Simulation summary

1. CdHg2Te3 [P3m1], Bi substituting for Te (next to 1 Cd and 3 Hg), 1 in 12: r²SCAN lattice parameter a 4.635 Å, cell parameter along the c axis 11.48 Å, mean dopant–neighbour distance over the 4 closest atoms 2.846 Å, atomic volume change ΔΩ/Ω_0 0.299 %
2. GaAlP2 [I-42d], Zn substituting for Al, 1 in 8: GGA-PBEsol lattice parameter a 5.434 Å, cell parameter along the c axis 10.96 Å, mean dopant–neighbour distance over the 4 closest atoms 2.347 Å, atomic volume change ΔΩ/Ω_0 -0.351 %
3. tetragonal HfWTe8 [No. 89]: GGA-PBEsol lattice parameter a 6.461 Å, cell parameter along the c axis 6.852 Å, mass density 8.030 g cm⁻³, mean nearest-neighbour distance 2.832 Å, separation of the closest pair of atoms 2.821 Å
4. rhombohedral GaIn3O6 [No. 146]: GGA-PBEsol lattice parameter a 5.392 Å, cell parameter along the c axis 14.23 Å, mass density 7.092 g cm⁻³, mean nearest-neighbour distance 2.050 Å, mean In–neighbor distance (6 nearest neighbors) 2.193 Å